Calculated properties

BiSbTe₃ [P2/m], isolated sheet, 2L by PBE+D3(BJ) → mean distance to the nearest neighbour 3.044 Å, height between the outermost atoms 17.61 Å, mean spacing of the layers 10.10 Å
SnMgGe₄O₆, isolated sheet by PBEsol (remark: doubtful: the cell and its end members may not have kept one structure) → energy of mixing from MgSn5O6 and MgGe5O6 as such sheets -0.997 meV/atom
2H-CuScO₂ [P6₃/mmc], neutral point defect V(Cu), 32-atom supercell, referenced to the pure elements by PBE → defect formation energy 1.25 eV
Al₃In₅P₇As [Cm] by PW91 (remark: doubtful: it includes the strain energy of another functional's geometry) → energy of formation -0.39 eV/atom